Relaxed structures from a DFT study of these cases:
- C on O's site with added H near the interface of amorphous SiO2 on amorphous InGaZnO4
- C on O's site near the interface of amorphous SiO2 on amorphous InGaZnO4

They can include metastable forms and reference structures, such as a clean host or a free molecule. Learned potentials proposed many of the starting structures, and made any amorphous part.

A periodic cell (CGa20In20O149Si35Zn20, charge +3, net moment 1 μB), relaxed in r2SCAN:
245
Lattice="11 0 0 0 11 0 0 0 26.3236" pbc="T T T"
Si 9.293 9.925 0.16
O 6.71 1.599 0.284
Zn 0.701 5.55 0.34
O 7.661 9.796 0.299
O 4.514 10.202 0.321
O 4.553 3.216 0.462
O 1.488 7.312 0.584
O 9.801 0.387 0.729
Zn 8.647 1.946 0.669
O 1.812 2.355 0.669
In 5.097 5.256 0.72
O 1.785 10.179 0.718
Ga 6.209 10.887 0.718
O 10.06 8.806 1.093
O 8.175 5.941 1.292
C 6.92 6.302 1.482
In 0.746 0.733 1.602
Ga 0.946 8.605 1.936
Zn 2.385 3.609 2.045
O 8.836 3.233 2.124
O 0.719 4.726 2.12
O 6.767 7.361 2.131
In 8.944 7.661 2.431
O 3.963 5.258 2.517
O 6.068 10.688 2.523
Zn 4.476 9.421 2.61
O 2.634 8.487 2.837
Ga 10.442 3.581 2.924
O 0.576 10.206 3.134
O 0.306 1.988 3.189
O 5.819 2.762 3.185
O 10.885 7.452 3.238
O 3.462 0.015 3.265
Zn 7.69 2.633 3.556
Zn 3.599 6.945 3.602
O 3.047 2.989 3.732
Ga 4.609 4.012 3.72
Zn 7.429 10.532 3.899
O 8.364 8.944 3.963
In 5.036 1.024 4.05
Zn 0.663 5.844 4.09
Ga 2.187 10.021 4.098
O 5.023 8.204 4.219
O 8.563 1.029 4.326
O 10.301 4.417 4.588
In 10.636 0.649 4.729
O 8.311 6.598 4.657
Zn 6.75 7.691 4.78
O 2.404 6.134 4.908
In 9.876 8.188 5.179
Ga 2.587 2.233 5.346
O 1.746 0.625 5.385
O 4.847 4.727 5.402
O 6.147 10.826 5.379
O 7.257 3.175 5.526
O 2.644 9.092 5.632
In 8.327 4.909 5.709
O 4.352 1.963 5.898
O 10.763 9.884 5.856
Zn 4.903 9.276 5.962
O 0.206 6.862 6.107
Ga 3.227 5.065 6.316
O 10.176 1.869 6.413
O 1.923 3.631 6.42
Zn 10.928 3.654 6.428
Ga 1.931 7.575 6.422
In 7.997 1.328 6.454
Ga 5.633 3.525 6.704
O 6.322 7.959 6.861
In 2.011 10.483 7.262
O 9.581 4.864 7.352
O 3.06 6.495 7.411
O 6.777 4.943 7.54
O 8.29 10.567 7.516
O 6.185 1.863 7.626
O 9.213 8.042 7.592
O 4.243 10.131 7.6
Ga 4.574 0.944 7.684
Ga 10.312 6.564 7.735
Zn 10.136 9.893 7.711
Ga 7.526 8.944 7.84
O 4.105 3.991 7.885
O 2.794 1.333 8.056
O 1.478 8.574 8.077
Ga 2.446 3.082 8.435
Zn 5.799 6.678 8.395
Zn 10.405 1.668 8.475
O 8.537 2.289 8.491
O 0.413 0.021 8.564
Ga 7.964 4.06 8.734
O 0.594 3.25 8.803
O 0.499 6.105 8.996
In 2.385 7.071 9.398
Ga 6.825 1.528 9.454
O 4.443 7.679 9.458
O 6.971 9.087 9.589
O 5.061 0.734 9.672
Ga 10.825 4.58 9.834
In 4.844 9.637 9.839
O 6.628 3.36 9.938
Zn 4.856 4.165 9.872
O 9.004 4.995 9.944
Zn 0.974 9.759 10.123
O 3.17 3.069 10.216
O 6.34 6.137 10.395
O 3.534 5.61 10.57
O 2.899 10.175 10.751
O 7.679 0.747 10.865
O 10.315 10.436 10.872
In 3.174 1.183 11.03
In 8.379 9.715 11.027
O 1.44 8.069 11.087
Ga 7.967 5.894 11.269
Ga 4.842 6.749 11.344
O 9.802 2.608 11.421
O 0.6 4.979 11.437
Zn 2.438 4.305 11.549
O 8.998 7.367 11.652
Ga 10.607 0.983 11.89
In 7.775 2.645 11.921
O 1.311 1.677 11.985
O 4.839 8.553 12.002
O 5.721 2.515 12.337
In 0.211 6.95 12.375
O 7.622 4.664 12.589
Zn 10.591 3.893 12.71
In 2.756 8.978 12.774
O 7.654 9.522 12.946
O 3.631 1.12 13.086
O 4.623 5.757 13.063
O 9.946 0.11 13.432
O 2.247 6.902 13.375
Si 5.144 1.547 13.545
O 2.53 4.194 13.47
Ga 5.817 9.208 13.549
Zn 8.578 7.899 13.594
O 5.969 0.151 13.659
O 10.227 5.576 13.66
O 10.467 8.443 13.675
O 1.405 10.233 13.731
In 5.981 4.243 13.93
Si 3.171 5.659 13.899
Zn 7.933 0.213 13.989
In 1.948 2.07 14.038
O 8.254 2.141 14.066
Si 10.876 9.94 14.142
O 10.892 2.705 14.172
O 6.651 7.689 14.324
O 4.134 9.205 14.503
O 5.154 2.541 14.789
Si 9.511 2.592 15.033
Si 9.791 5.52 15.223
O 8.677 6.709 15.429
O 3.484 5.682 15.478
O 9.152 4.08 15.573
O 6.424 5.286 15.569
Si 7.016 6.742 15.609
O 10.408 10.055 15.703
O 2.121 2.075 16.015
O 0.085 5.781 16.129
Si 4.092 9.7 16.076
O 9.775 1.574 16.251
O 5.435 10.582 16.266
O 2.798 10.573 16.428
O 7.932 10.823 16.406
Si 9.549 0.026 16.666
O 4.421 3.732 17.021
Si 3.62 5.11 16.999
O 6.626 7.473 16.985
Si 2.514 1.019 17.142
O 4.192 8.476 17.112
Si 6.545 0.19 17.249
O 6.337 1.783 17.454
O 2.119 4.941 17.597
Si 0.626 5.556 17.626
Si 5.252 7.5 17.849
O 3.818 1.437 18.033
Si 4.984 2.558 17.953
O 4.482 6.096 17.957
O 1.323 0.83 18.211
O 9.941 10.734 18.193
O 0.665 7.026 18.304
O 10.609 4.602 18.461
O 6.532 10.477 18.7
Si 10.963 0.691 19.031
O 10.151 2.076 19.151
O 5.752 8.017 19.304
O 5.335 3.23 19.404
Si 10.366 3.566 19.676
O 2.685 8.029 19.717
Si 1.18 7.42 19.766
Si 5.945 9.53 19.867
O 3.136 4.317 20.408
O 4.449 9.926 20.376
O 0.291 0.125 20.502
O 0.214 8.515 20.452
O 0.667 3.535 20.636
O 9.069 3.958 20.585
Si 4.692 3.996 20.653
O 1.184 6.104 20.705
Si 3.401 8.835 20.932
O 5.395 5.431 21.035
Si 1.721 4.644 21.088
O 6.877 9.573 21.185
Si 0.668 9.801 21.329
O 2.24 9.65 21.712
O 4.099 7.704 21.902
O 4.81 3.072 21.982
O 6.221 0.899 22.186
Si 8.736 3.988 22.152
Si 5.019 6.426 22.246
O 7.376 3.244 22.594
O 8.605 5.534 22.636
Si 6.846 10.459 22.555
O 1.844 4.624 22.705
O 10.897 9.832 22.736
Si 6.016 2.367 22.778
O 6.396 7.008 22.912
O 8.849 8.159 22.907
O 9.996 3.414 23.01
O 8.402 10.725 22.985
Si 7.992 6.859 23.266
O 4.268 5.545 23.434
Si 9.467 9.59 23.384
O 6.042 9.819 23.795
Si 2.839 4.93 23.906
O 5.573 2.269 24.344
Si 10.421 3.258 24.548
O 0.654 2.236 24.696
O 2.885 3.556 24.797
O 2.196 6.107 24.873
O 7.961 6.756 24.9
O 9.73 9.626 24.98
In 6.056 8.285 25.12
O 2.846 8.874 25.133
O 2.83 0.745 25.183
O 10.637 4.756 25.303
Si 2.138 2.224 25.382
O 9.062 2.863 25.363
In 8.495 4.933 25.696
O 6.598 4.207 25.797
Si 2.708 7.381 25.788
Si 5.807 2.775 25.853
Si 3.01 10.302 25.958
O 4.193 6.988 26.313

A periodic cell (CGa20In20O149Si35Zn20, charge +2), relaxed in r2SCAN:
245
Lattice="11 0 0 0 11 0 0 0 26.3236" pbc="T T T"
In 8.665 4.694 0.238
Si 9.765 10.276 0.173
O 6.562 1.827 0.427
Zn 0.827 5.539 0.438
O 8.121 10.648 0.424
O 4.43 3.525 0.455
O 1.57 7.331 0.525
O 2.038 2.206 0.591
Ga 6.217 0.075 0.661
Zn 8.799 1.68 0.657
O 2.022 10.097 0.668
O 10.464 0.568 0.82
In 5.142 5.516 0.791
In 7.953 8.227 0.932
O 10.072 8.862 0.919
In 1.347 0.676 1.849
Zn 2.75 3.573 1.787
O 6.835 6.496 1.917
Ga 0.923 8.496 1.895
O 9.12 3.099 1.966
O 0.998 4.567 2.104
C 7.695 5.509 2.142
O 5.959 10.544 2.377
O 4.17 5.323 2.596
Zn 4.388 9.378 2.55
O 2.695 8.409 2.802
Ga 10.68 3.455 2.885
O 0.037 7.221 2.956
O 8.143 8.645 3.039
O 5.841 2.617 3.144
O 0.607 10.036 3.102
O 3.313 0.036 3.18
O 7.556 4.906 3.219
O 0.569 1.925 3.354
Zn 7.746 2.683 3.42
O 3.126 2.936 3.598
Ga 4.706 3.925 3.717
Zn 3.613 6.914 3.725
Zn 7.56 10.346 3.677
In 5.055 0.896 4.012
O 8.519 0.982 4.048
Zn 0.775 5.743 3.961
Zn 6.804 7.563 4.148
Ga 2.182 9.875 4.123
O 5.059 8.195 4.15
In 9.837 8.068 4.4
O 10.346 4.391 4.479
In 10.555 0.569 4.632
O 2.403 6.026 4.93
Ga 2.469 2.081 5.12
O 8.259 6.891 5.108
O 6.331 10.719 5.207
O 1.63 0.429 5.369
O 4.833 4.601 5.409
O 7.316 3.178 5.476
In 8.378 4.94 5.514
O 9.956 9.786 5.474
O 2.583 8.944 5.624
O 4.172 1.656 5.779
O 0.078 7.044 5.987
Zn 5.174 9.164 5.991
In 7.92 1.205 6.274
O 10.069 1.813 6.272
O 1.884 3.456 6.3
Ga 3.194 4.906 6.318
Zn 10.882 3.591 6.391
Ga 1.85 7.448 6.43
Ga 5.742 3.575 6.722
O 6.287 7.949 7.059
O 9.548 4.867 7.244
In 2.107 10.386 7.263
O 2.981 6.351 7.406
Zn 10.032 9.78 7.414
O 6.154 1.852 7.47
O 4.3 10.097 7.497
Ga 4.546 0.932 7.611
O 6.751 4.95 7.558
Ga 10.224 6.623 7.607
O 8.161 10.62 7.629
O 4.064 3.845 7.819
Ga 7.546 8.906 7.943
O 9.235 8.082 8.081
O 1.536 8.525 8.101
O 2.777 1.207 8.151
Zn 10.338 1.55 8.334
O 0.311 10.89 8.296
O 8.522 2.27 8.414
Ga 2.393 2.971 8.375
Zn 5.83 6.669 8.462
Ga 7.992 4.051 8.647
O 0.538 3.177 8.7
O 0.484 6.054 8.817
Ga 6.899 1.466 9.323
In 2.366 6.966 9.389
O 4.394 7.653 9.506
O 5.118 0.715 9.572
Ga 10.831 4.576 9.72
O 6.932 9.083 9.683
O 6.629 3.312 9.848
Zn 4.838 4.069 9.834
In 4.843 9.623 9.79
O 9.007 4.957 9.895
Zn 0.935 9.65 9.952
O 3.122 3.031 10.164
O 6.368 6.159 10.399
O 3.578 5.536 10.552
O 2.891 10.154 10.695
O 7.72 0.762 10.816
O 10.382 10.467 10.785
In 8.443 9.734 10.945
In 3.174 1.152 10.975
O 1.436 8.037 11.046
Ga 8.011 5.907 11.215
O 0.597 4.979 11.343
Ga 4.844 6.749 11.319
O 9.829 2.607 11.395
Zn 2.422 4.267 11.511
O 9.058 7.347 11.654
Ga 10.651 0.99 11.832
In 7.78 2.686 11.79
O 1.343 1.69 11.971
O 4.823 8.552 12.033
O 5.746 2.555 12.294
In 0.217 6.948 12.347
O 7.677 4.673 12.543
Zn 10.605 3.897 12.662
In 2.767 8.991 12.747
O 7.673 9.535 12.857
O 3.664 1.149 13.039
O 4.659 5.77 13.046
O 2.276 6.916 13.345
O 9.995 0.11 13.375
O 2.544 4.215 13.434
Si 5.176 1.582 13.499
Ga 5.833 9.247 13.528
O 6.005 0.184 13.609
Zn 8.603 7.941 13.558
O 10.306 5.568 13.664
O 10.495 8.454 13.677
Zn 7.981 0.266 13.754
O 1.441 10.233 13.763
In 6.047 4.264 13.893
Si 3.202 5.672 13.862
In 1.982 2.095 14.012
O 8.287 2.158 14.008
Si 10.899 9.954 14.141
O 10.923 2.719 14.153
O 6.718 7.786 14.362
O 4.17 9.305 14.534
O 5.197 2.571 14.749
Si 9.529 2.601 14.993
Si 9.833 5.518 15.216
O 3.509 5.705 15.446
O 8.731 6.72 15.426
O 9.157 4.088 15.536
O 6.451 5.348 15.519
Si 7.071 6.789 15.611
O 10.393 10.098 15.691
O 2.25 2.175 15.981
Si 4.156 9.824 16.097
O 9.783 1.609 16.237
O 0.116 5.733 16.156
O 5.483 10.734 16.285
O 2.867 10.688 16.52
O 7.978 10.835 16.623
Si 9.589 0.072 16.707
O 4.597 3.829 17.002
Si 3.693 5.144 16.96
O 6.678 7.481 17.011
O 4.281 8.603 17.141
Si 2.602 1.171 17.166
Si 6.571 0.275 17.337
O 6.426 1.877 17.565
O 2.208 4.835 17.553
Si 0.737 5.501 17.618
O 4.468 6.193 17.928
Si 5.295 7.569 17.856
Si 5.085 2.693 18.014
O 3.886 1.605 18.089
O 1.391 1.085 18.23
O 0.925 6.985 18.244
O 10.104 10.821 18.21
O 10.726 4.609 18.527
O 6.399 10.572 18.788
Si 0.074 0.793 19.079
O 10.188 2.124 19.335
O 5.787 8.062 19.327
O 5.406 3.444 19.444
Si 1.307 7.396 19.739
Si 10.484 3.63 19.794
O 2.853 7.87 19.913
Si 5.926 9.559 19.939
O 0.334 8.578 20.229
O 0.489 0.155 20.51
O 3.278 4.608 20.52
O 4.457 9.868 20.579
O 0.853 3.548 20.673
O 9.253 4.149 20.735
Si 4.816 4.172 20.743
O 1.095 6.128 20.721
Si 1.801 4.749 21.136
Si 3.465 8.731 21.147
O 6.923 9.658 21.214
O 5.611 5.526 21.287
Si 0.698 9.756 21.271
O 2.208 9.49 21.846
O 4.861 3.147 22.001
O 4.244 7.688 22.178
O 6.244 1.001 22.316
Si 8.806 4.151 22.281
O 10.715 9.663 22.529
O 7.437 3.347 22.58
Si 5.171 6.415 22.565
Si 6.804 10.515 22.598
Si 6.078 2.501 22.839
O 1.884 4.781 22.75
O 8.608 5.671 22.824
O 8.332 10.732 23.123
O 10.029 3.545 23.158
O 6.429 6.933 23.549
Si 9.467 9.665 23.5
O 4.358 5.427 23.603
O 8.747 8.211 23.557
O 5.869 9.833 23.711
Si 8.093 6.774 23.85
Si 2.9 4.824 23.961
O 5.644 2.547 24.417
Si 10.341 3.253 24.702
O 2.864 3.368 24.66
O 0.545 2.177 24.752
O 2.742 0.637 24.937
O 10.061 10.088 24.942
O 2.344 5.954 25.039
O 2.879 8.815 24.959
Si 2.069 2.092 25.284
In 5.934 8.563 25.252
O 8.954 2.814 25.436
O 8.326 6.5 25.441
O 10.655 4.614 25.614
Si 2.768 7.384 25.739
Si 3.055 10.264 25.757
Si 5.761 3.01 25.952
O 6.611 4.416 26.074
O 4.327 7.199 26.249
O 4.645 10.262 26.278

A periodic cell (CGa20In20O149Si35Zn20, charge +2), relaxed in r2SCAN:
245
Lattice="11 0 0 0 11 0 0 0 26.3236" pbc="T T T"
O 4.63 10.287 0.012
Si 9.149 9.969 0.059
O 9.87 0.376 0.532
O 6.603 1.901 0.452
Zn 8.701 1.962 0.516
Zn 0.541 5.591 0.523
O 1.606 7.286 0.499
O 1.922 2.116 0.56
O 4.479 3.667 0.608
Ga 6.127 0.157 0.716
O 1.969 10.119 0.661
In 5.252 5.713 0.907
O 9.364 8.829 1.153
O 9.364 5.458 1.26
In 0.747 0.564 1.512
In 7.607 7.879 1.744
Zn 2.721 3.344 1.791
O 1.072 4.522 2.047
Ga 1.369 8.44 2.002
O 9.142 2.867 2.122
C 8.471 5.865 2.126
O 6.22 10.659 2.468
Ga 10.714 3.45 2.822
O 4.735 5.618 2.836
O 3.039 8.43 2.823
Zn 4.739 9.399 2.806
O 0.284 7.273 3.003
O 0.776 10.008 3.023
O 8.176 5.21 3.148
O 0.559 1.83 3.153
O 5.952 2.716 3.203
O 3.66 0.02 3.325
Zn 7.837 2.623 3.487
O 3.214 3.129 3.641
O 8.115 8.584 3.674
Ga 4.844 4.049 3.767
Zn 0.988 5.7 3.914
Zn 3.87 7.024 3.94
Zn 7.66 10.377 3.92
In 5.246 1.01 4.145
Ga 2.317 10.086 4.111
O 8.623 0.978 4.28
O 5.305 8.247 4.426
O 10.613 4.327 4.488
In 10.06 8.092 4.48
In 10.686 0.689 4.724
O 2.558 6.077 4.941
Zn 6.992 7.626 5.13
Ga 2.654 2.236 5.183
O 1.779 0.608 5.349
In 8.709 4.85 5.376
O 6.406 10.835 5.404
O 7.423 3.253 5.529
O 4.947 4.676 5.491
O 10.407 9.813 5.544
O 8.656 6.846 5.566
O 2.645 9.082 5.61
O 4.325 1.83 5.87
O 0.25 7.032 6.008
Zn 5.154 9.334 6.093
In 8.037 1.302 6.42
O 10.205 1.89 6.378
O 2.023 3.566 6.37
Ga 3.312 5.019 6.38
Ga 1.956 7.57 6.447
Zn 0.059 3.629 6.572
Ga 5.842 3.663 6.792
O 6.414 8.035 7.069
O 9.626 4.833 7.304
In 2.159 10.503 7.27
O 3.127 6.502 7.412
Ga 10.223 6.648 7.523
Zn 10.191 9.802 7.473
O 6.242 1.944 7.574
O 4.332 10.198 7.585
O 8.337 10.631 7.636
Ga 4.629 1.032 7.7
O 6.773 5.021 7.708
O 4.146 3.963 7.915
Ga 7.681 8.962 8.025
O 1.616 8.629 8.102
O 2.85 1.312 8.184
O 9.353 8.131 8.159
Ga 2.501 3.078 8.447
O 0.419 10.979 8.382
Zn 10.419 1.61 8.453
O 8.593 2.303 8.489
Zn 5.874 6.706 8.504
O 0.633 3.262 8.748
Ga 8.068 4.102 8.695
O 0.542 6.139 8.765
Ga 6.947 1.53 9.431
In 2.413 7.048 9.385
O 4.463 7.71 9.508
O 5.169 0.767 9.639
Ga 10.886 4.702 9.699
O 6.98 9.123 9.718
O 6.718 3.36 9.947
Zn 4.934 4.16 9.892
O 9.06 5.026 9.947
In 4.891 9.673 9.854
Zn 0.981 9.708 9.976
O 3.213 3.094 10.237
O 6.367 6.164 10.47
O 3.578 5.617 10.575
O 2.924 10.193 10.714
O 10.393 10.472 10.802
O 7.748 0.766 10.899
In 3.177 1.195 10.989
In 8.47 9.727 11.04
O 1.458 8.076 11.063
O 0.628 5.033 11.347
Ga 8.017 5.915 11.274
O 9.825 2.622 11.41
Ga 4.849 6.785 11.367
Zn 2.457 4.335 11.539
O 9.037 7.386 11.689
Ga 10.633 1.003 11.839
In 7.796 2.701 11.883
O 1.328 1.714 11.959
O 4.83 8.58 12.042
O 5.745 2.563 12.35
In 0.216 6.974 12.351
Zn 10.646 3.907 12.638
O 7.659 4.7 12.61
In 2.748 9.006 12.742
O 7.653 9.528 12.938
O 3.642 1.151 13.053
O 4.619 5.782 13.093
O 9.958 0.116 13.372
O 2.244 6.929 13.382
Si 5.145 1.583 13.537
O 2.508 4.226 13.465
O 10.274 5.572 13.636
Zn 8.584 7.929 13.613
Ga 5.804 9.243 13.57
O 5.964 0.18 13.654
O 10.488 8.462 13.679
O 1.416 10.269 13.729
Zn 7.939 0.25 13.857
In 5.995 4.267 13.92
Si 3.161 5.683 13.91
In 1.952 2.087 14.003
O 8.253 2.151 14.034
O 10.894 2.727 14.149
Si 10.884 9.968 14.12
O 6.647 7.758 14.392
O 4.101 9.241 14.514
O 5.126 2.576 14.785
Si 9.507 2.605 14.994
Si 9.795 5.514 15.182
O 8.683 6.709 15.4
O 9.128 4.088 15.532
O 3.453 5.687 15.499
O 6.407 5.316 15.57
Si 7.021 6.763 15.631
O 10.39 10.097 15.674
O 2.128 2.058 15.979
O 0.077 5.741 16.119
Si 4.061 9.713 16.087
O 9.741 1.599 16.233
O 5.396 10.61 16.261
O 7.91 10.808 16.441
O 2.747 10.543 16.496
Si 9.521 0.049 16.645
Si 3.606 5.133 17.022
O 6.663 7.449 17.046
Si 2.475 1.027 17.138
O 4.407 3.754 17.071
O 4.224 8.485 17.113
Si 6.519 0.199 17.239
O 6.325 1.796 17.403
O 2.103 4.96 17.631
Si 0.588 5.521 17.623
Si 4.969 2.534 17.937
Si 5.268 7.516 17.877
O 3.796 1.422 18.011
O 4.469 6.124 17.977
O 1.262 0.968 18.208
O 9.935 10.759 18.168
O 0.563 6.991 18.305
O 10.574 4.547 18.445
O 6.452 10.526 18.715
Si 10.917 0.722 19.035
O 10.03 2.062 19.263
O 5.738 8.066 19.338
O 5.349 3.085 19.426
O 2.603 8.068 19.642
Si 10.296 3.578 19.707
Si 1.139 7.377 19.745
Si 5.866 9.595 19.893
O 3.096 4.056 20.391
O 4.347 9.931 20.375
O 0.289 0.058 20.455
O 0.151 8.418 20.489
O 0.607 3.506 20.641
O 9.056 4.12 20.646
O 1.283 6.037 20.639
Si 4.667 3.839 20.655
O 5.278 5.326 20.912
Si 3.326 8.797 20.9
Si 1.728 4.555 21.057
O 6.747 9.768 21.235
Si 0.605 9.741 21.315
O 2.168 9.57 21.73
O 4.019 7.615 21.803
O 4.846 2.97 22.02
Si 4.976 6.354 22.117
Si 8.732 3.959 22.215
O 7.424 3.07 22.51
O 6.416 6.906 22.571
O 1.863 4.57 22.671
O 10.796 9.83 22.696
Si 6.719 10.346 22.76
O 6.035 0.812 22.863
O 8.863 8.025 22.868
Si 6.015 2.407 22.972
O 10.049 3.379 22.957
O 8.51 5.38 23.041
O 8.289 10.585 23.135
O 4.314 5.456 23.345
Si 7.842 6.859 23.27
Si 9.417 9.471 23.396
O 6.004 9.332 23.781
Si 2.886 4.862 23.855
O 5.671 2.839 24.52
Si 10.434 3.319 24.515
O 0.588 2.211 24.689
O 2.892 3.466 24.731
O 2.299 6.086 24.773
O 2.795 0.674 24.94
O 7.646 6.883 24.912
O 2.848 8.87 24.962
O 9.731 9.426 24.981
O 10.738 4.802 25.221
Si 2.108 2.132 25.256
O 9.005 3.016 25.279
In 8.598 5.13 25.576
Si 2.748 7.385 25.627
In 6.113 8.489 25.596
Si 3.058 10.287 25.781
Si 5.8 3.16 26.09
O 4.31 7.15 26.108
O 7.533 10.3 26.179
O 6.725 4.523 26.306

A periodic cell (CGa20In20O149Si35Zn20, charge +2), relaxed in r2SCAN:
245
Lattice="11 0 0 0 11 0 0 0 26.3236" pbc="T T T"
O 6.809 4.397 0.076
Si 9.283 9.939 0.107
Zn 0.678 5.337 0.169
O 4.484 10.217 0.211
O 7.646 9.908 0.251
O 6.573 1.728 0.36
O 1.854 2.136 0.427
O 1.17 7.331 0.43
Zn 8.612 1.924 0.526
O 9.843 0.413 0.55
O 4.483 3.622 0.58
O 3.77 7.188 0.638
O 1.84 10.117 0.624
Ga 6.172 10.95 0.663
In 5.408 5.959 0.815
O 9.829 5.273 0.951
O 10.058 8.894 1.086
In 0.751 0.678 1.505
Zn 2.791 3.386 1.636
In 9.316 7.034 1.68
Ga 0.954 8.605 1.846
O 1.162 4.534 1.947
O 8.886 3.038 2.064
Zn 4.157 9.597 2.148
O 6.341 7.815 2.211
C 7.526 7.875 2.51
O 5.903 10.668 2.461
Ga 10.565 3.623 2.557
O 4.753 5.593 2.748
O 2.651 8.52 2.844
O 0.321 1.974 3.049
O 10.966 7.321 3.042
O 0.54 10.157 3.043
O 3.315 0.127 3.178
O 5.825 2.66 3.206
Zn 7.693 2.533 3.438
O 8.037 8.702 3.394
O 3.116 3.138 3.585
Ga 4.756 4.053 3.682
Zn 1.005 5.69 3.668
Zn 3.764 7.059 3.654
Zn 7.287 10.371 3.854
In 4.982 0.956 4.038
Ga 2.123 10.056 4.058
O 8.438 0.891 4.205
O 10.44 4.524 4.194
In 10.53 0.709 4.584
O 5.034 8.018 4.727
In 9.877 8.039 4.705
O 2.427 6.167 4.858
O 8.299 6.645 5.006
Ga 2.505 2.247 5.102
O 1.579 0.658 5.32
Zn 6.546 7.164 5.338
O 4.861 4.679 5.44
In 8.753 4.713 5.394
O 6.197 10.844 5.393
O 7.328 3.249 5.49
O 10.096 9.862 5.527
O 2.381 9.149 5.623
O 4.155 1.77 5.823
O 0.097 7.044 6.118
Zn 5.046 9.29 6.12
In 7.886 1.255 6.331
O 10.038 1.965 6.255
O 1.929 3.596 6.32
Ga 3.212 5.048 6.271
Ga 1.869 7.555 6.375
Zn 0.017 3.581 6.711
Ga 5.756 3.679 6.752
O 6.382 7.981 7.166
In 2.052 10.524 7.247
O 9.589 4.882 7.301
O 2.986 6.479 7.37
O 6.147 1.956 7.526
Zn 10.08 9.837 7.457
Ga 4.549 1.01 7.625
O 4.241 10.174 7.595
O 6.722 5.022 7.676
Ga 10.258 6.631 7.727
O 8.207 10.671 7.675
O 4.077 3.977 7.87
O 9.275 8.125 8.098
Ga 7.607 8.98 8.068
O 2.788 1.298 8.191
O 1.544 8.631 8.159
O 0.31 0.001 8.326
Zn 10.279 1.579 8.404
Ga 2.471 3.072 8.419
O 8.513 2.325 8.455
Zn 5.883 6.68 8.581
O 0.58 3.222 8.73
Ga 7.993 4.109 8.699
O 0.531 6.069 8.908
Ga 6.89 1.53 9.394
In 2.414 7.036 9.378
O 4.445 7.693 9.515
O 5.135 0.761 9.611
Ga 10.858 4.588 9.803
O 6.957 9.137 9.775
In 4.852 9.668 9.838
O 6.66 3.363 9.93
Zn 4.877 4.138 9.854
O 9.039 5.009 9.933
Zn 0.979 9.658 9.962
O 3.172 3.087 10.214
O 6.401 6.194 10.496
O 3.6 5.598 10.581
O 2.914 10.185 10.725
O 10.418 10.48 10.79
O 7.751 0.796 10.854
In 3.189 1.188 10.979
In 8.476 9.778 11.048
O 1.491 8.051 11.086
Ga 8.044 5.917 11.297
O 9.866 2.633 11.398
O 0.648 4.981 11.403
Ga 4.864 6.772 11.385
Zn 2.489 4.319 11.568
O 9.088 7.369 11.694
Ga 10.683 1.005 11.841
In 7.825 2.688 11.869
O 1.366 1.722 11.982
O 4.854 8.574 12.047
O 5.788 2.558 12.358
In 0.261 6.952 12.37
O 7.703 4.676 12.61
Zn 10.665 3.886 12.701
In 2.79 8.998 12.761
O 3.687 1.144 13.043
O 7.711 9.543 12.954
O 4.673 5.771 13.093
O 10.003 0.113 13.365
O 2.299 6.919 13.4
Si 5.188 1.572 13.537
O 2.569 4.219 13.491
Zn 8.644 7.929 13.609
Ga 5.864 9.228 13.561
O 6.015 0.176 13.658
O 10.306 5.568 13.658
O 10.541 8.461 13.678
O 1.466 10.272 13.738
Zn 7.985 0.257 13.911
In 6.046 4.253 13.937
Si 3.223 5.678 13.925
In 2.013 2.075 14.03
O 8.315 2.159 14.062
Si 10.931 9.968 14.121
O 10.952 2.703 14.178
O 6.725 7.733 14.368
O 4.196 9.225 14.532
O 5.169 2.56 14.79
Si 9.568 2.599 15.034
Si 9.867 5.522 15.217
O 8.756 6.714 15.434
O 3.558 5.699 15.502
O 9.218 4.089 15.578
O 6.489 5.31 15.573
Si 7.094 6.762 15.632
O 10.437 10.092 15.671
O 2.194 2.079 16.009
O 0.176 5.776 16.108
Si 4.173 9.72 16.097
O 9.816 1.587 16.263
O 5.502 10.622 16.295
O 2.864 10.573 16.447
O 7.991 10.818 16.506
Si 9.606 0.037 16.683
Si 3.714 5.147 17.027
O 6.729 7.472 17.03
Si 2.593 1.03 17.138
O 4.517 3.769 17.071
O 4.3 8.509 17.149
Si 6.601 0.22 17.3
O 6.417 1.82 17.479
O 2.211 4.975 17.619
Si 0.705 5.555 17.61
Si 5.354 7.535 17.894
O 3.898 1.445 18.022
Si 5.056 2.573 17.985
O 4.572 6.135 17.988
O 1.42 0.857 18.224
O 10.065 10.71 18.187
O 0.696 7.024 18.293
O 10.702 4.562 18.409
O 6.525 10.548 18.774
Si 0.066 0.673 19.038
O 10.233 2.043 19.152
O 5.841 8.073 19.351
O 5.366 3.176 19.472
Si 10.419 3.551 19.634
O 2.721 7.981 19.744
Si 1.203 7.405 19.762
Si 5.932 9.595 19.933
O 9.059 3.952 20.436
O 3.155 4.273 20.436
O 0.24 8.506 20.441
O 4.402 9.918 20.382
O 0.411 0.103 20.505
O 0.679 3.549 20.652
Si 4.702 3.93 20.718
O 1.191 6.087 20.687
Si 3.43 8.773 20.97
Si 1.746 4.646 21.109
O 5.419 5.359 21.08
O 6.774 9.733 21.3
Si 0.707 9.768 21.348
O 2.259 9.544 21.782
O 4.204 7.667 21.911
Si 8.74 3.903 22.008
O 4.778 3 22.052
Si 5.083 6.366 22.295
O 7.341 3.226 22.429
O 8.727 5.436 22.554
O 1.885 4.701 22.719
O 10.893 9.828 22.726
O 6.107 0.884 22.786
O 9.946 3.133 22.766
O 8.882 8.111 22.781
Si 6.818 10.43 22.777
O 6.502 6.861 22.943
Si 6.006 2.47 22.961
O 8.409 10.7 23.03
Si 8.124 6.763 23.203
Si 9.462 9.528 23.353
O 4.309 5.506 23.479
Si 2.896 4.831 23.946
O 6.198 9.553 23.971
Si 10.446 3.047 24.29
O 0.634 1.956 24.433
O 5.714 2.87 24.517
O 2.901 3.34 24.629
O 8.237 6.655 24.832
O 2.834 0.554 24.906
O 10.847 4.507 24.898
O 9.674 9.465 24.951
Si 2.1 2.01 25.132
O 2.358 5.916 25.074
O 2.834 8.716 25.051
O 9.071 2.745 25.167
In 6.28 7.989 25.263
In 8.715 4.801 25.604
Si 2.998 10.182 25.779
Si 2.579 7.331 25.919
Si 5.806 3.106 26.12
